First-principles data

r2SCAN meta-GGA predicts that an In atom (bonded to 5 O; to 6 O without the defect; 2.14 Å from the defect) at an O vacancy (charge 0; the missing O was bonded to 3 In; nearest metals In at 1.9 Å, In at 2.0 Å, In at 2.1 Å, Zn at 2.9 Å and Ga at 3.4 Å) in amorphous InGaZnO4 cooled from the melt at 3 K/ps (remark: not checked against measurements; a learned potential made the glass; with the core hole its sign may differ) has an initial-state In 1s binding-energy shift (relative to its element's mean in the defect-free film) of 0.11 eV and an initial-state In 1s binding-energy shift (relative to the same atom without the defect) of 0.73 eV.

harmonic transition-state theory on rev-vdW-DF2 predicts that the reaction N2* → 2 N* on Ni-terminated δ-Ni2Si(100) (axes b < a < c) (remark: this method missed its lab check on barriers; a much lower path may exist) has a log10 of the forward rate constant in s⁻¹ (200 °C) of -15.0, a log10 of the forward rate constant in s⁻¹ (300 °C) of -10.4, a log10 of the forward rate constant in s⁻¹ (400 °C) of -7.2, a log10 of the backward rate constant in s⁻¹ (300 °C, per site at unit coverages) of 0.1 and a log10 of the reaction probability per collision from the gas (300 °C) of -17.9.

RPBE//r2SCAN+rVV10 predicts that the reaction 1/2 F2(g) → F(surface) on initially bare CoSi2(111), ending in a Si-Co-Si trilayer, after adsorbing 8.2 F per nm² (1.10 nm² slab cell) (remark: not checked against measurements) has a mean reaction energy (from zero up to this coverage) of -3.84 eV and a mean reaction energy (from 3.6 per nm² up to this coverage) of -4.09 eV.

r2SCAN meta-GGA gives an Al vacancy defect in Al4Ca (space group I4/mmm) (remark: not checked against measurements) a migration volume (in the basal plane) of -4.1 Å³, a Vineyard attempt frequency (in the basal plane) of 4.1 THz and a magnitude of the saddle's imaginary frequency (in the basal plane) of 2.1 THz.

RPBE//rev-vdW-DF2 predicts that W(C2H4)F5* dissociation into WF5* and C2H4* on W(110) (remark: a bond is so stretched that an adsorbate may be little more than its pieces; the saddle is mainly another motion than the bond's breaking) has an activation barrier from the adsorbed reactant of 0.10 eV.

PBEsol + Boltzmann transport gives CrB-type CaSi(010), Ca termination, smooth bare surface (as-cut spacing of 0.75 Å from the top layer to the (Si) layer below, primitive surface cell) (remark: the same calculation in r2SCAN missed its lab check on pure metals) a diffuseness 1 - p of electron scattering (share of drift momentum lost, 0 if specular) of 0.025, an added resistivity times thickness per surface of a thick film (averaged over current directions) of 0.66 μΩ cm nm, an added resistivity times thickness per surface of a thick film (current along [001]) of 0.92 μΩ cm nm, an added resistivity times thickness per surface of a thick film (current along [100]) of 0.40 μΩ cm nm, a diffuseness 1 - p of electron scattering (share of drift momentum lost, 0 if specular) (before relaxation) of 0.027 and an added resistivity times thickness per surface of a thick film (if it were fully diffuse) of 26.29 μΩ cm nm.

PBE0-D3(BJ)//ωB97X-D3(BJ) predicts that dissociative electron ionisation of isolated Ru(NH2)3 (products: Ru(NH2)2, NH2⁺, 2 e⁻) (remark: not checked against measurements; a ground state's spin is unsure) has a thermochemical threshold energy at 0 K of 14.38 eV.

r2SCAN+rVV10//PBE0-D3(BJ) gives the gas-phase reaction IrH(CO)4 → Ir(CO)4 + H (remark: not checked against measurements) a reaction enthalpy at 298 K of 295.3 kJ/mol.

r2SCAN+rVV10//rev-vdW-DF2 gives Al(CH2CHCH2)Cl2(ads) → AlCl2(ads) + CH2CHCH2(ads) on mixed-terminated (Al/Rh) RhAl(110) (remark: the same calculation in rev-vdW-DF2 missed its lab check) an activation barrier from the adsorbed reactant of 0.25 eV and an energy of the transition state relative to the gas-phase reactant of -2.61 eV.

r2SCAN+rVV10//rev-vdW-DF2 gives the (10-12) face of TaSi2 (tantalum disilicide) (space group P6_422) (outer planes as cut: Si2/Si/TaSi/Ta at depths of 0.0/0.5/0.9/1.3 Å) (remark: not checked against measurements) a work function of 4.89 eV. As measured, TaSi2 (P6222) has a work function of 4.71 eV (298 K).

PBE0-D3(BJ) predicts that the gas-phase reaction Ta((CH3)3CN)(N(CH3)2)3 → Ta((CH3)3CN)(CH3NCH2)(N(CH3)2) + HN(CH3)2 (remark: not checked against measurements) has a reaction enthalpy at 298 K of 263.4 kJ/mol and a reaction entropy at 298 K and 1 bar of 185 J/(mol K).

PBE0-D3(BJ)//ωB97X-D3(BJ) gives the reaction TeF5(g) + e⁻ → TeF4⁻(g) + F(g) (remark: not checked against measurements) a thermochemical threshold energy at 0 K of -0.44 eV.

CCSD(T)//ωB97X-D3(BJ) predicts that gaseous SiBrI (name: bromoiodosilylene) has a vertical ionization energy of 9.23 eV and an adiabatic ionization energy of 8.94 eV.

PBEsol on HSE06 geometries gives a vacancy–H defect pair (Vac_N–H_i) in beta-silicon nitride (space group P6_3/m) (charge -3, spin 1/2, on the N site with 3 Si at a mean 1.74 Å, about Cs symmetry, nucleus: Si with 4 N at 1.69 to 1.77 Å, 3.41 Å from the atom with the most spin) a net spin on the atom (in its Voronoi cell) of 0.015 electrons.

harmonic transition-state theory on rev-vdW-DF2 predicts that c-[C(CH(CH3)2)CH(O)CHC(CH3)CHCH]* → c-[C(CH(CH3)2)CH(O)CHC(CH2)CHCH]* + H* on Ru(0001) (remark: this method missed its lab check on barriers) has a log10 of the forward rate constant in s⁻¹ (200 °C) of 12.1, a log10 of the forward rate constant in s⁻¹ (300 °C) of 12.3, a log10 of the forward rate constant in s⁻¹ (400 °C) of 12.4 and a log10 of the backward rate constant in s⁻¹ (300 °C, per site at unit coverages) of 6.2.

HSE06 on r2SCAN geometries predicts that an O atom (bonded to 3 In and 1 Ga; 2.75 Å from the defect) at an O vacancy holding two H (charge 0; as two H on metals; the missing O was bonded to 1 In and 2 Zn; nearest metals Zn at 2.2 Å, In at 2.2 Å, Zn at 2.4 Å, In at 2.9 Å and Zn at 3.2 Å) in amorphous phase of In-Ga-Zn-O with 2:1:3 cation stoichiometry (remark: such values missed their lab check; a learned potential made the glass; the sign means little, as η is near 1) has a quadrupole coupling C_Q of ¹⁷O of -3.08 MHz.

B2GP-PLYP-D3(BJ)//ωB97X-D3(BJ) predicts that H⁺ fragment ion production via e⁻ + ZrH4 → ZrH3 + H⁺ + 2e⁻ in the gas phase (remark: not checked against measurements) has a thermochemical threshold energy at 0 K of 16.57 eV.

optB88-vdW//rev-vdW-DF2 gives the dissociation of adsorbed CH3NH into adsorbed CH3N and H on the Ni/Si-terminated NiSi(111) surface (remark: the same calculation in rev-vdW-DF2 missed its lab check) an activation barrier from the adsorbed reactant of 0.78 eV.

HSE06 on r2SCAN geometries predicts that an O atom (bonded to 2 In and 1 Ga; 3.87 Å from the defect) at an O vacancy (charge 0; the missing O was bonded to 2 In and 2 Zn; nearest metals In at 1.3 Å, In at 1.8 Å, Zn at 2.3 Å, Zn at 2.7 Å and Ga at 3.5 Å) in amorphous In-Ga-Zn oxide (In:Ga:Zn = 2:1:1) (remark: such values missed their lab check; a learned potential made the glass; includes a lasting rearrangement of the glass) has a quadrupole coupling C_Q of ¹⁷O of 6.03 MHz.

r2SCAN meta-GGA predicts that Cl trapped at a vacancy in Ta (space group Im-3m) (Cl next to 5 Ta) has a shortest Cl-Ta distance of 2.52 Å and a distance of Cl from the nearest ideal Ta site (a vacated one) of 0.90 Å.

ωB97M-V//ωB97X-D3(BJ) gives the gas-phase dissociative electron attachment e⁻ + Zn(allyl)Me → ZnMe + allyl⁻ (remark: not checked against measurements) a thermochemical threshold energy at 0 K of 1.97 eV.

ωB97M-V//ωB97X-D3(BJ) predicts that the gas-phase ion-pair formation e⁻ + ZrCl3(NEtMe) → ZrCl3⁻ + NEtMe⁺ (rearranged) + e⁻ (remark: not checked against measurements; a ground state's spin is unsure) has a thermochemical threshold energy at 0 K of 7.60 eV.

r2SCAN+rVV10 predicts that a Cl atom (bonded to Mo, and to Ti of the surface; Cl-Mo 2.37 Å, Cl-surface Ti 2.55 Å) of intact adsorbed MoOCl4 on TiN(111) with a complete O monolayer at the would-be N positions and 1/3 ML of H bound to O (surface concentration Γ = 1.08 nm⁻²) (remark: an idealized termination; a bond of the surface opens) has a height above the adsorbate-free surface's top heavy atom of 2.6 Å.

ωB97M-V/C-PCM//B3LYP-D4 gives the aqueous cleavage of the Hf-O bond of Hf(OH)3-OY(OH)2(H2O) (a cluster model of doped or mixed HfO2) by acid hydrolysis with H3O⁺ (extra explicit H2O: 3, etchant: 1 mol/L, reaction type: hydrolysis) (remark: this method missed its lab check; includes the metal's uptake of water; the metal may hold too few waters; forms with a further bridge, which can be much lower, were left out) a Gibbs energy of the reactant complex relative to the separated reactants (25 °C) of -186.2 kJ/mol and a Gibbs energy of the transition state relative to the separated reactants (Hf-O breaks and H transfer, 25 °C) of -151.5 kJ/mol.

PBE0-D3(BJ) on r2SCAN+rVV10 geometries gives the reaction Si-O + NH3 → Si-NH2 + H-O of one molecule with one Si-O bond in borophosphosilicate glass with three B and two P to 14 Si (modelled as Si28B6P4O75) (at one 1.61 Å bond picked as typical, with the attacked Si bonded to 4 O, and the leaving O to 2 Si at an angle of 150° to the bond) (remark: the glass is a bond-switching model) a theoretical gap of the cell at Γ (before the molecule comes) of 7.63 eV, a theoretical gap of the cell at Γ (with the molecule beside it, before it reacts) of 7.53 eV, a theoretical gap of the cell at Γ (at the transition state) of 7.46 eV and a theoretical gap of the cell at Γ (in the product) of 7.22 eV.

DD-PBE0 on HSE06 geometries gives an Al–O defect pair (Al_Si–O_i) in diamond cubic silicon (charge 0, spin 1/2, about Cs symmetry, nucleus: Si with 3 Si at 2.32 to 2.35 Å and 1 Al at 2.39 Å, 4.17 Å from the atom with the most spin, mean of 2 alike) (remark: this charge is never the stable one; probably depends on the cell's size; sensitive to the k-mesh) a net spin on the atom (in its Voronoi cell) of 0.027 electrons.

ωB97X-D3(BJ) gives gaseous Al(hfac)⁻ (doublet, anion of: (hexafluoroacetylacetonato)aluminium) a Hirshfeld charge on the Al atom of 0.01 e, a Hirshfeld charge on the hexafluoroacetylacetonato ligand of -1.01 e, a Hirshfeld spin population on the Al atom of 0.02 and a Hirshfeld spin population on the hexafluoroacetylacetonato ligand of 0.98.

ωB97M-V//ωB97X-D3(BJ) gives gaseous In(vinyl)2⁻ (anion of: divinylindium) a ground-state spin multiplicity of 1.

DD-RSH-CAM predicts that Fe incorporated on the Si sublattice in 3C-silicon carbide (space group F-43m) (remark: less sure for a partly filled d or f shell; this method missed its lab check) has a transition level above valence band (+1/0) of 0.50 eV, a transition level below conduction band (+1/0) of 1.95 eV, a transition level above valence band (0/-1) of 0.96 eV and a transition level below conduction band (0/-1) of 1.48 eV.

r2SCAN+rVV10 predicts that zb-GaN:Zn,Zr with Zn on 25% and Zr on 25% of cation sites (unstressed, disorder represented by a single Ga24Zn12Zr12N48 quasirandom cell) has an effective coordination number of N of 3.9 and a mean bond length of N of 2.002 Å.

DFT (PBEsol) gives a chlorine adatom on molybdenum (110) (remark: the same calculation in r2SCAN+rVV10 missed its lab check on barriers) a hopping diffusion barrier in the easiest direction of 0.229 eV.

rev-vdW-DF2//PBE0-D3(BJ) predicts that the gas-phase reaction RuH2(PF3)4 → Ru(PF3)4 + H2 (remark: not checked against measurements) has a reaction enthalpy at 298 K of 135.5 kJ/mol.